DFT results

At the harmonic transition-state theory on RPBE//rev-vdW-DF2 level, the reaction Ru(cymene)(chd)* → Ru(cymene)* + chd* on Ru(0001) precovered with 7.5 O per nm² (1.59 nm² cell, chd: 1,3-cyclohexadiene, cymene: p-cymene) (remark: includes a transfer of charge that depends on the cell, and is probably overstated; the path may rise further; only an estimate, as no saddle converged; may be too fast, as any rise to the separated fragments isn't counted) shows a log10 of the forward rate constant in s⁻¹ (200 °C) of -2.4, a log10 of the forward rate constant in s⁻¹ (300 °C) of 0.2 and a log10 of the forward rate constant in s⁻¹ (400 °C) of 2.0.